DFT results

compound	symmetry	theory	result
orthorhombic ordered Ba<sub>0.25</sub>Sr<sub>0.75</sub>O	Cmmm	DFT-r2SCAN	average vibrational frequency of the barium atoms 108 cm-1; average vibrational frequency of the strontium atoms 136 cm-1; average vibrational frequency of the oxygen atoms 278 cm-1
monoclinic nickel(II) pyrovanadate (Ni<sub>2</sub>V<sub>2</sub>O<sub>7</sub>)	P2<sub>1</sub>/c	r2SCAN+U	rms vibrational amplitude of nickel along a single axis at T = 298 K 0.070 Å; rms vibrational amplitude of vanadium along a single axis at T = 298 K 0.065 Å; rms vibrational amplitude of oxygen along a single axis at T = 298 K 0.085 Å